{"compound": "aqueous cleavage of the Ge-Ge bond of Ge(OGeH3)3-GeH3 (a cluster model of germanium under its native oxide) by water", "system": "model with 3 extra explicit waters, reacting associatively in pure water", "method": "r2SCAN-D4/SMD//B3LYP-D4", "remark": "this method missed its lab check; in ωB97M-V/SMD it lies below a neighboring minimum, so is no barrier from that side", "free energy of TS1 with respect to the isolated reactants at 25 °C (Ge–O formation with 2 H transfers) [kJ/mol]": 65.3}
{"compound": "Ta2Be17", "space_group": "R-3m", "system": "r2SCAN structure", "method": "LAK + Boltzmann transport with a constant relaxation time", "remark": "the same calculation in r2SCAN missed its lab check on Hall coefficients for a constant mean free path", "normal Hall coefficient at 295 K (low field along a, negative for n-type conduction) [×10⁻¹⁰ m³/C]": 5.05, "295 K low-field ordinary Hall coefficient (B along c, electrons negative, holes positive) [×10⁻¹⁰ m³/C]": 1.00, "directional mean of the ordinary Hall coefficient for ωcτ ≪ 1 at 295 K (RH < 0 for electrons) [×10⁻¹⁰ m³/C]": 3.70}
{"compound": "gallium mononitride (GaN)", "system": "(V_Ga + As_N) complex, charge -2, spin 1/2, about Cs symmetry, nucleus: As with 3 Ga at 2.36 to 2.37 Å, part of the defect and with the most spin", "method": "r2SCAN on HSE06 geometries", "⁷⁵As nuclear quadrupole coupling constant [MHz]": 152, "atomic spin population (Voronoi partitioning) [electrons]": 0.324}
{"compound": "a-HfO2 with an OH site density of 6.7 sites/nm²", "system": "tricarbonyl(trimethylenemethane)ruthenium adsorbed on a full inhibitor layer of trimethoxy(propyl)silane (bound by Si(nPr)(OMe)3 + H* → SiC5H13O2* + CH4O; 2.5 per nm²), 1.19 nm² supercell", "method": "transition-state theory on r2SCAN+rVV10", "remark": "not checked against measurements; one patch of a glass that a learned potential made; with estimated vibrations", "log10 of the first-order rate constant for molecular desorption in s⁻¹ at 150 °C": 12.4}
{"compound": "alpha-quartz SiO2", "space_group": "P3221", "system": "vanadium (V, which isn't a vacancy) on Si's site, charge -1, spin 1, about C2 symmetry, nucleus: Si with 4 O at 1.61 to 1.62 Å, 4.39 Å from the atom with the most spin, mean of 2 alike", "method": "r2SCAN on HSE06 geometries", "remark": "the isotropic part lacks core polarization", "isotropic HFCC of ²⁹Si [MHz]": -0.24, "²⁹Si anisotropic hyperfine parameter b (with A∥ = a + 2b) [MHz]": -0.18}
{"compound": "zinc-blende boron monophosphide", "system": "Y_B defect, using elemental reference phases for the atomic chemical potentials", "method": "rev-vdW-DF2 with HSE06 band edges", "remark": "not converged with the cell's size; not checked against measurements", "formation energy with the Fermi level at midgap [eV]": 4.89, "equilibrium charge state for a mid-gap Fermi level [e]": 0.00}
{"compound": "orthorhombic Li-In compound Li2In", "space_group": "Cmcm", "system": "r2SCAN-optimized geometry with lattice parameters c < a < b", "method": "PBEsol", "⟨vF⟩ [×10⁵ m/s]": 8.86}
{"compound": "an isolated pair of neutral H and V atoms", "system": "lowest electronic state found, relative to the separate atoms", "method": "scalar-relativistic Hartree-Fock", "remark": "not checked against measurements", "interaction energy at a separation of 0.25 Å [eV]": 382.7, "interaction energy at a separation of 0.3 Å [eV]": 260.7, "interaction energy at a separation of 0.35 Å [eV]": 181.4, "interaction energy at a separation of 0.4 Å [eV]": 128.5, "interaction energy at a separation of 0.45 Å [eV]": 92.85, "interaction energy at a separation of 0.5 Å [eV]": 68.30}
{"compound": "the aqueous cleavage of the Ge-Si bond of Ge(SiH3)2F-SiH3 (a cluster model of SiGe) by HF2⁻", "system": "3 further explicit waters, etchant at 1 mol/L, direct path with no adduct", "method": "LC-ωPBE-D3(BJ)/SMD//B3LYP-D4", "remark": "this method missed its lab check", "ΔGRC relative to isolated reactants (T = 25 °C) [kJ/mol]": 19.4, "Gibbs energy of the transition state relative to the separated reactants (Ge-F forms, Si-F forms, Ge-Si breaks and H transfer, 25 °C) [kJ/mol]": 160.3, "ΔGPC relative to isolated reactants (T = 25 °C) [kJ/mol]": -0.1}
{"compound": "a free-standing (110) film of 6 cation layers cut from tetragonal (P42/nmc) Hf0.5Zr0.5O2", "system": "indexed on a 3.6 × 3.6 × 5.2 Å cell, Hf and Zr in alternate planes, with 1 HCl taken up on each face per 26 Å² cell", "method": "r2SCAN+rVV10", "remark": "not checked against measurements; it may have no barrier to the lower form; only metastable", "abs. IP polar displacement, cations vs. anions, film center [Å]": 0.081, "out-of-plane cation–anion polar displacement magnitude δ⊥ at the film center [Å]": 0.000}
{"compound": "CH2CHCHCH2* → CH2CHCCH2* + H* on Rh(111)", "method": "harmonic transition-state theory on RPBE//rev-vdW-DF2", "log10(k1/s⁻¹), forward step, T = 200 °C": 8.2, "log10(k1/s⁻¹), forward step, T = 300 °C": 9.0, "log10(k1/s⁻¹), forward step, T = 400 °C": 9.6, "log10 kb (s⁻¹ per site, unit coverages) at 300 °C": 8.7, "reactive sticking coefficient at 300 °C (log10)": -0.8}
{"compound": "Al", "space_group": "Fm-3m", "system": "free-standing 0.66 nm diameter [110] nanowire, 6 atoms per repeat, 300 K, current along the wire", "method": "r²SCAN", "remark": "not checked against measurements", "ballistic conductance G with a rigid -0.2 eV shift of the Fermi level [G₀]": 6.51, "ballistic conductance G with a rigid -0.1 eV shift of the Fermi level [G₀]": 8.94, "ballistic conductance G with a rigid +0.1 eV shift of the Fermi level [G₀]": 9.89, "ballistic conductance G with a rigid +0.2 eV shift of the Fermi level [G₀]": 8.58}
{"compound": "monoclinic indium gallium zinc oxide (InGaZnO4)", "space_group": "P2/m", "system": "V_Zn defect, Ga and Zn ordered in rows, charge +1, spin 1/2, about C1 symmetry, nucleus: Ga with 5 O at 1.86 to 2.07 Å, 2.88 Å from the atom with the most spin", "method": "r2SCAN on HSE06 geometries", "remark": "the state is in doubt", "CQ(⁶⁹Ga) [MHz]": 29.1, "atomic spin population (Voronoi partitioning) [electrons]": -0.002}
{"compound": "P at the Ir(111)/TiN(111) coincidence interface with Ti-terminated TiN", "system": "interfacial solute density of one atom per 1.02 nm², 16:13 surface cells in coincidence at 13.9°, TiN side strained by 0.8% and 0.8%", "method": "r²SCAN", "remark": "not checked against measurements; an idealized interface, with no sites tried inside the TiN; the conductor would break within itself first", "fracture-surface segregation energy of a solute from a substitutional site in bulk Ir to the TiN fracture surface, negative if bound [eV]": -3.46}
{"compound": "gaseous ZnH(OSiMe3)", "system": "name: hydrido(trimethylsiloxo)zinc", "method": "PBE0-D3(BJ)//ωB97X-D3(BJ)", "remark": "not checked against measurements", "vertical ionisation energy (VIE) [eV]": 9.43, "IE_ad [eV]": 8.72, "adiabatic electron affinity (EA_a) [eV]": 0.07, "vertical electron detachment energy of the anion [eV]": 1.29}
{"compound": "Sr-doped monoclinic HfO2 (P21/c) with Sr on 6.25% of cation sites and charge-compensating vacancies on 3.12% of O sites", "system": "in-plane lattice fixed to the polar phase's (111) plane at 0% biaxial strain, most stable orientation of this phase, one Hf30Sr2O62 special quasirandom structure", "method": "r2SCAN+rVV10", "remark": "not checked against measurements; the monoclinic phase is strongly distorted", "short lattice constant of the pseudocubic cell [Å]": 5.088, "intermediate pseudocubic lattice parameter [Å]": 5.175, "longest edge of the pseudocubic cell [Å]": 5.379}
{"compound": "intermediate formed during F⁻-induced Si–O scission of the SiO2 model cluster Si(OH)3-OSi(OH)3 in water", "system": "6 further explicit waters, etchant at 1 mol/L, associative path; at this point: adduct", "method": "ωB97M-V/SMD//B3LYP-D4", "Wiberg bond index (WBI) for the Si-O bond to the departing group": 0.65, "IAO atomic charge at the Si centre [e]": 1.90, "IAO partial charge of the leaving oxygen atom [e]": -1.02, "Wiberg index of the Si–F bond just formed": 0.43}
{"compound": "loss of one H atom from adsorbed N(CH3)2 to the surface, forming CH3NCH2* and H*, on Al-terminated Al3Ti(110)", "method": "rev-vdW-DF2", "remark": "this method missed its lab check", "Ea from the adsorbed reactant [eV]": 1.24}
{"compound": "the reaction CH2N* → CH2* + N* on Si/Ti-terminated C54-TiSi2(131) (axes a < b < c)", "method": "rev-vdW-DF2", "length of the breaking C-N bond in the transition state [Å]": 1.96, "TS imaginary mode frequency with a frozen slab (absolute value) [cm⁻¹]": 489, "Q_ads^TS (Bader, net) [e]": -2.04, "change in forward activation energy on including zero-point energy [eV]": -0.06}
{"compound": "bare Si(001)-2×1 capped with three atomic layers of Ge", "system": "reaction AsH3(g) → AsH2* + H* (dissociative adsorption) at the two atoms of one dimer (bare Ge and bare Ge), 2.36 nm² surface cell", "method": "transition-state theory on r2SCAN+rVV10", "remark": "this method missed its lab check on barriers", "log10 of the rate constant in s⁻¹ from the adsorbed state at 800 °C": 9.1, "log10 of the rate constant in s⁻¹ from the adsorbed state at 1000 °C": 9.6}
{"compound": "hexagonal cobalt metal (Co)", "space_group": "P63/mmc", "system": "free-standing [2-1-10] nanowire (d = 1.27 nm), 30 atoms per period", "method": "RPBE on rescaled PBEsol geometries", "density of states at the Fermi level [states/(eV atom)]": 1.06}
{"compound": "amorphous SiOCN containing 11 atomic percent hydrogen (modeled as Si40O40N18C10H14)", "system": "reaction Si-N + H2 → Si-H + H-N of one molecule with one Si-N bond, average of 3 typical bonds", "method": "r2SCAN+rVV10", "remark": "this method missed its lab check on reaction energies; the glass is a bond-switching model; at some sites the attacked bond doesn't fully break", "ΔrE relative to the infinitely separated molecule and glass, negative if exoergic [eV]": 1.74}
{"compound": "amorphous MoO3 with 4.1 OH/nm² (model of the native oxide on Mo)", "system": "reaction [C6H6N]* + Hf(NMe2)4 → NMe2* + [C6H6N]Hf(NMe2)3 (Hf(NMe2)4 = tetrakis(dimethylamido)hafnium) at a full inhibitor layer of aniline (bound by aniline + OH* → C6H6N* + H2O; 2.7 per nm²), at a gas pressure of 10 Pa, in a 1.46 nm² simulation cell", "method": "transition-state theory on HSE06-D3(BJ)//r2SCAN+rVV10", "remark": "not checked against measurements; a structure isn't fully relaxed; an inhibitor lifts off the surface, over an unknown barrier; from a constrained structure, not a true saddle; its electronic state is in doubt; one patch of a glass that a learned potential made; with estimated vibrations", "log10 of the rate constant from the adsorbed state in s⁻¹ at 250 °C": 4.8}
{"compound": "the reaction CH2OH* → CH2* + OH* on N/Ti-terminated TiN(100)", "method": "harmonic transition-state theory on r2SCAN+rVV10//rev-vdW-DF2", "remark": "the same calculation in rev-vdW-DF2 missed its lab check on barriers", "log10(k1/s⁻¹), forward step, T = 200 °C": 6.7, "log10(k1/s⁻¹), forward step, T = 300 °C": 7.9, "log10(k1/s⁻¹), forward step, T = 400 °C": 8.7, "log10 kb (s⁻¹ per site, unit coverages) at 300 °C": 4.1}